Computed values

With HSE06 ΔSCF on r²SCAN geometries, we obtain for an In atom (with a share of the trapped electrons; neighbours O at 2.09, 2.15, 2.19 and 2.45 Å; nearest metal Zn at 2.65 Å; 1.82 Å from the defect) at an O vacancy holding one H (charge -1; as H on metal; the missing O was bonded to 2 In, 1 Ga and 1 Zn; nearest metals In at 1.8 Å, Zn at 1.9 Å, Ga at 2.3 Å, In at 2.6 Å and Zn at 3.0 Å) in amorphous InGaZnO4 (a-InGaZnO4) (remark: not checked against measurements; a learned potential made the glass; it may ionize in a larger cell; metals trap two of the electrons, and in HSE06 such forms are almost never as stable as charge +1; without the cell's charged background, about 0.2 eV higher per unit of positive charge) an In 3d core-level shift (CLS) from the mean In binding energy in the pristine film of -1.30 eV.

Calculations on an H atom (of a hydroxyl; nearest O at 1.046 and 1.48 Å; its O has Ga at 1.86 Å (which has 4 O), Zn at 2.16 Å (4 O), Zn at 2.20 Å (4 O)) at interstitial H (charge -1; as a hydroxyl; nearest metals Ga at 2.3 Å, Zn at 2.4 Å, Zn at 2.6 Å, Zn at 2.7 Å and Zn at 2.9 Å) in amorphous Ga-Zn oxide (Ga:Zn = 1:1) with LAK on r²SCAN geometries (remark: such values missed their lab check, which had only other elements; a learned potential made the glass; metals trap two of the electrons) yield a ²H quadrupole coupling constant C_Q of 0.103 MHz and a η (EFG) of 0.14.

With DFT-r2SCAN, we obtain for molybdenum interstitial migration in Nb4N3 [I4/mmm] a q_Bader(Mo) at the transition state of 0.33 e, a Mo magnetic moment at the saddle point of 0 μ_B, a transition-state relaxation volume of 24.7 Å³, a nearest molybdenum-nitrogen distance at the transition state of 1.90 angstrom and a nearest molybdenum-niobium distance at the transition state of 2.23 angstrom.

Calculations on a Cl atom (bonded to Ta; accepting an H bond from O; one of 4 alike) of intact adsorbed TaCl5 on a-Al2O3 functionalized with OH at 7.2 groups/nm² (surface concentration Γ = 0.90 nm⁻²) with HSE06 ΔSCF on r²SCAN+rVV10 geometries (remark: not checked against measurements; one small patch, and a learned potential made the glass; the surface is metastable, as it has a lower form; a bond of the surface opens) yield a Cl 2p3/2 BE shift from the 5-atom average of Cl bonded to Ta in gas-phase TaCl5 of -2.73 eV.

With r²SCAN on r²SCAN+rVV10 geometries, we obtain for a C atom (in C6H18HfN3; bonded to 3 H and N; one of 6 alike) of the adsorbed product of the step N-H* + Hf(NMe2)4 → N-Hf(NMe2)3* + HNMe2 on θ-TaN(0001), with a full layer of NH in the places of the next N (surface concentration Γ = 1.12 nm⁻²) (remark: an idealized termination; the program warned about the relaxation's electronic state; the product may have lower forms) a ground-state partial charge on C from Bader analysis of 0.38 e and an initial-state C 1s CLS range over like atoms (max − min) of 0.47 eV.

Calculations on the reaction SiH3Cl* → SiH2Cl* + H* on Si-terminated MnP-type RhSi(011) (axes b < a < c) precovered with 4.4 CH2CHCH2 per nm² (1.58 nm² cell) with rev-vdW-DF2 (remark: not checked against measurements; an adsorbed state may be short-lived; the layer rearranges into a higher form than its reference, and a lower one may exist) yield a ΔE of reaction with adsorbates at infinite separation of -0.70 eV.

With r²SCAN+rVV10, we obtain for a C atom (bonded to O, and to O and Hf of the surface) of intact adsorbed CO on bare monoclinic HfO2(001) (coverage 0.95 per nm²) (remark: the surface is metastable, as it has a lower form; a bond of the surface opens) a carbon–oxygen bond length of 1.27 angstrom, a length of the C-O bond to the substrate of 1.32 angstrom, a length of the C-Hf bond to the substrate of 2.23 angstrom and a z − z(top heavy atom of the adsorbate-free surface) of 0.1 angstrom.

With LC-ωPBE-D3(BJ)/SMD//B3LYP-D4 with no outer waters, we obtain for the aqueous conversion of [Ti(C6H13NO3)(OH)2] (distorted octahedral, singlet, ligand bound by 2 alcohol O, 1 alcohol OH and 1 amine N, protonated at coordinated alcohol O) to [Ti(C6H12NO3)(OH)(H2O)] (octahedral, singlet, ligand bound by 3 alcohol O and 1 amine N) (balanced by liquid water; ligand, in any protonation state: triethanolamine) (remark: not checked against measurements) a standard ΔG at 25 °C of 3.3 kJ mol⁻¹.

Calculations on the reaction Ru(Me-amd)2(CO)2* → Ru(Me-amd)(CO)2* + Me-amd* on Ru(10-15) precovered with 1.8 Me-amd per nm² (1.69 nm² cell, Me-amd: N,N'-dimethylacetamidinate) with RPBE//rev-vdW-DF2 (remark: the barrier may be far too high, as the path may not begin at the reactant's lowest pose; it binds differently on the clean surface; the top lies below the separated reactants or products) yield a transition-state destabilization relative to the clean surface, both energies referenced to the gas (positive = less stable) of 2.76 eV.

Calculations on the intermediate in the aqueous cleavage of the Si-Br bond of Si(SiH3)3-Br (a cluster model of silicon after a halogen's etch) by HO2⁻ (keeping its O-O bond) (3 further explicit waters, etchant at 1 mol/L, associative path; at this point: adduct) with ωB97M-V/SMD//B3LYP-D4 yield a Wiberg bond order between the central Si and the leaving Br of 0.22, an intrinsic atomic orbital (IAO) charge on the Si center of 0.38 e and a Wiberg index of the Si–O bond just formed of 0.54.

With ωB97M-V//ωB97X-D3(BJ), we obtain for the gas-phase dissociative ionization e⁻ + CoCp(SMe2) → CoCp⁺ + Me2S + 2 e⁻ (remark: not checked against measurements) a 0 K thermochemical threshold energy of 8.08 eV.

Calculations on Ru on Si's site in 4H-SiC [P63mc] (4H polytype, charge -1, spin 1/2, on the hexagonal site of Si, about Cs symmetry, nucleus: Ru with 4 C at 2.00 to 2.07 Å, part of the defect and with the most spin) with r²SCAN on HSE06 geometries yield a Voronoi atomic spin population ρ of 0.420 electrons.

With rev-vdW-DF2//r²SCAN+rVV10, we obtain for the etch step (*Si)SiF3 + Cl(g) → *Si• + SiClF3(g) (Cl• breaking the last Si-Si back bond; once the site has reacted with 2 F2) on mono-F-terminated Si(111), one F per top-layer Si (1.15 nm^2 surface supercell) (remark: not checked against measurements; an adsorbed atom starts beneath the surface; without the halogen atom's spin-orbit coupling) an adsorption energy before reaction (negative if bound) of -0.17 eV and a reaction energy from the separated reactants to the separated products of -2.82 eV.

Calculations on iron on the magnesium site in periclase (magnesium oxide) (total magnetization (μB): 4 for q = 0, 3 for q = -1) with DFT-HSE06 (remark: such values missed their lab check) yield an emission linewidth at 0 K for hole capture by the -1 charge state of 0.72 eV.

Calculations on the reaction CHC* → C2* + H* on Si/Ti-terminated Ti5Si3(0001) with harmonic transition-state theory on rev-vdW-DF2 (remark: this method missed its lab check on barriers; the program warned about an electronic state) yield a log10 k_fwd (s⁻¹) at 200 °C of 0.7, a log10 k_fwd (s⁻¹) at 300 °C of 2.9 and a log10 k_fwd (s⁻¹) at 400 °C of 4.5.

Calculations on the 11 O atoms (those within 4 Å of the defect) at an O vacancy (charge +2; the missing O was bonded to 1 In and 2 Zn; nearest metals Zn at 2.0 Å, Zn at 2.1 Å, In at 2.2 Å, Zn at 3.4 Å and Zn at 3.6 Å) in amorphous In-Zn-O with In:Zn = 1:1 with DFT-r2SCAN (remark: not checked against measurements; a learned potential made the glass; without the cell's charged background, about 0.2 eV higher per unit of positive charge) yield an average O 1s XPS binding-energy shift (initial-state approximation, referenced to the same atoms without the defect) of 0.15 eV.

With LAK on r²SCAN geometries, we obtain for an In atom (bonded to 6 O; 2.77 Å from the defect) at an O vacancy (charge +2; the missing O was bonded to 2 In and 1 Ga; nearest metals Ga at 2.6 Å, In at 2.6 Å, In at 2.8 Å, In at 3.2 Å and In at 3.4 Å) in amorphous In-Ga oxide (In:Ga = 2:1) (remark: such values missed their lab check, which had only other elements; a learned potential made the glass; includes a lasting rearrangement of the glass) a ¹¹⁵In quadrupolar coupling constant C_Q of 297 MHz.

Calculations on rock-salt Al0.67Sc0.33N co-doped with 8.33 at.% Ca and 8.33 at.% Si (cation basis) (cell and ions relaxed to zero stress, single Al24Sc16Si4Ca4N48 SQS cell) with DFT-r2SCAN (remark: the same calculation in r2SCAN+rVV10 missed its lab check) yield a ΔE vs. wurtzite (B4) of 217.9 meV per formula unit.

Calculations on adsorbed SiCl3OCH3 on ZrSi2(021) (axes c < a < b) with Si termination with optB88-vdW//rev-vdW-DF2 (remark: the same calculation in rev-vdW-DF2 missed its lab check; an adsorbed state has a lower form, perhaps behind a barrier) yield an E_ads (negative if bound) of -0.58 eV and a formation energy with gas-phase CH4, H2O, SiH4, HCl and H2 molecules as reference of -2.93 eV.

Calculations on the dissociation of adsorbed WCl3 into adsorbed WCl2 and Cl on W(110) with rev-vdW-DF2 (remark: this method missed its lab check; the saddle is mainly another motion than the bond's breaking) yield an intrinsic activation energy of the surface step, from the adsorbed reactant of 0.41 eV.

Calculations on F trapped at a vacancy of C in WC [P-6m2] (F next to 6 W and 8 C, including the vacancy's formation, F taken from F2 gas, removed C referred to the pure element) with PBEsol on rescaled r²SCAN geometries (remark: not checked against measurements) yield a solution energy E_sol excluding zero-point energy of 0.86 eV and an energy of dissolution (r2SCAN ZPVE included) of 0.89 eV.

With r²SCAN+rVV10//rev-vdW-DF2, we obtain for Mo(NH3)P(PF3)4* dissociation to Mo(NH3)P(PF3)3* + PF3* on β-Mo2N(001) (Mo/N termination) (remark: this method puts whole depositions too far uphill) a ΔE of reaction with adsorbates at infinite separation of -0.93 eV.

With DFT-r2SCAN, we obtain for an O atom (neighbours Ga at 1.88 Å (which has 4 O), In at 2.06 Å (4 O), In at 2.23 Å (6 O); 1.68 Å from the defect) at an O vacancy (charge +2; the missing O was bonded to 1 In, 1 Ga and 1 Zn; nearest metals Ga at 1.9 Å, Zn at 2.0 Å, In at 2.6 Å, Ga at 3.3 Å and Ga at 3.3 Å) in amorphous In-Ga-Zn-O (In:Ga:Zn = 2:1:2) (remark: not checked against measurements; a learned potential made the glass; includes a lasting rearrangement of the glass; without the cell's charged background, about 0.2 eV higher per unit of positive charge; with the core hole its sign may differ) an O 1s binding energy shift in the initial-state approximation, relative to the O mean in the pristine film of 0.20 eV and an initial-state contribution to the O 1s binding energy shift, referenced to the same atom with no defect present of 0.84 eV.

Calculations on a C atom (bonded to H and 2 C, and to Cu of the surface; one of 3 alike) of intact adsorbed Ru(EtCp)2 on adsorbate-free Cu (100) facet (surface concentration Γ = 0.99 nm⁻²) with r²SCAN ΔSCF on r²SCAN+rVV10 geometries (remark: not checked against measurements; partly dissociated, with a bond stretched by over 18%) yield a core-level C 1s binding-energy shift (relative to C bonded to H, 2 C and Ru in gaseous Ru(EtCp)2, a mean over 3 such atoms, after adding the adsorbate-free surface's work function) of -0.93 eV, an initial-state part of the C 1s shift (relative to C bonded to H, 2 C and Ru in gaseous Ru(EtCp)2, a mean over 3 such atoms, after adding the adsorbate-free surface's work function) of 1.31 eV and a final-state (screening) part of the C 1s shift (relative to C bonded to H, 2 C and Ru in gaseous Ru(EtCp)2, a mean over 3 such atoms, after adding the adsorbate-free surface's work function) of -2.24 eV.

Calculations on Si,Ce-codoped polar orthorhombic Hf0.5Zr0.5O2 (Pca2₁) with 3.12% Si and 3.12% Ce on the cation sites (fully relaxed, one Hf15Zr15SiCeO64 SQS, lowest unconstrained polarization switching pathway found for 32 f.u.) with DFT (LDA) (remark: not checked against measurements) yield a ferroelectric switching barrier of 18.5 meV per formula unit.

Calculations on AlAs (F-43m) with a substitutional selenium concentration of 1.4×10²¹ cm⁻³ (6.25% of the arsenic sublattice) (regularly spaced neutral dopants, constrained to the pristine r2SCAN cell, no SO coupling) with HSE06 on r²SCAN geometries (remark: not checked against measurements) yield a ratio of free-electron concentration to dopant concentration of 1 and a computed host bandgap before doping of 2.085 eV.

With DFT-HSE06, we obtain for diffusion of yttrium-site indium via yttrium vacancies in bixbyite yttrium oxide (path: the lowest for long-range travel, charge -3) (remark: a rival form or path lies close; not checked against measurements) a minimum eigenvalue of ΔPij = Pij(saddle) − ⟨Pij(ground state)⟩, averaged over orientations, P being the elastic dipole tensor (positive for expansion) of -9.6 eV, a middle principal value of the elastic dipole difference between the transition state and the orientational average of the ground state, positive for expansion of -0.2 eV and a maximum eigenvalue of the elastic dipole difference P_saddle − ⟨Pgs⟩, with ⟨ ⟩ the average over orientations (positive = expansive) of 10.3 eV.

Calculations on hafnium on the aluminum site paired with calcium on the lanthanum site in rhombohedral perovskite lanthanum aluminate (charge state 0) with DFT-r2SCAN (remark: such values missed their lab check) yield a ΔEB(O 1s) w.r.t. perfect bulk (initial-state approx., 1 atom, 4.2 Å from defect center) of -0.04 eV.

Calculations on α-Ga2O3 (R-3c) with F on 2.08% of the O sites (1.3×10²¹ cm⁻³) (periodic array of neutral dopants, at the undoped r2SCAN lattice, no spin-orbit coupling) with DFT-r2SCAN (remark: not checked against measurements) yield a doped-to-undoped band velocity ratio at the Fermi surface, corrected for supercell band folding of 1, a retained spectral weight (unfolded band, Fermi surface) of 98 %, a F-projected weight of the band at EF of 0.8 % and a Fermi-surface band character from the original atom on the dopant site, before substitution of 1.0 %.

With RPBE//r²SCAN+rVV10, we obtain for the etch step (*O)2SiF2 + HF(g) + NH3(g) → (*O)SiF3 + *OH + NH3(g) (HF breaking the Si-O back bond, with NH3 as the proton's relay; once the site has reacted with 1 HF) on amorphous SiO2 slab with an areal density of 4.1 OH per nm² (site with one Si atom initially bonded to two F (1.57, 1.57 Å) and two O (1.61, 1.61 Å), 1.45 nm² surface cell) (remark: not checked against measurements; one patch of a glass that a learned potential made; one site of one small amorphous model; the surface is metastable, as it has a lower form) a reaction energy from the separated reactants to the separated products of -0.21 eV, a reaction energy from the separated reactants to the separated products, at the best site found of -0.44 eV and an energy change from the separated reactants to the products as adsorbed, desorption not included of -0.49 eV.

With r²SCAN+rVV10, we obtain for an N atom (in C4H12N2Ti; bonded to 2 C and Ti; one of 2 alike) of the adsorbed product of the step O-H* + O-Ti(NMe2)3* → (O)2Ti(NMe2)2* + HNMe2 (earlier: Ti(NMe2)4 binds at O-H and loses NMe2 as HNMe2) on a-Ta2O5 functionalized with OH at 4.7 groups/nm² (surface concentration Γ = 0.79 nm⁻²) (remark: one small patch, and a learned potential made the glass; the surface is metastable, as it has a lower form; the product may have lower forms) a shortest N–C bond length of 1.44 angstrom, a largest bonded N–C distance of 1.45 angstrom, a nitrogen–titanium bond length of 1.89 angstrom and a z − z(top heavy atom of the adsorbate-free surface) of 0.3 angstrom.

Calculations on substitutional Ta on the Ir site at the Σ3 (112)[1-10] symmetric tilt grain boundary of CsCl-type IrAl (1 solute atom per 0.88 nm²) with RPBE (remark: not checked against measurements) yield a Rice-Wang ΔW_sep per solute, most favorable free-surface site on either side of the fracture (< 0 embrittling) of -0.41 eV.